At the r²SCAN level, W₂Mn₃Si (P6₃/mmc) shows a shear modulus of 157 GPa and a Young's modulus of 390 GPa.